InSbO4 [P21/c] was studied in r2SCAN with HSE06 band edges, where its Fermi-level limit for hole doping measured upward from the top of the valence band equals 1.74 eV and its depth of the n-type pinning level below E_C equals -1.24 eV.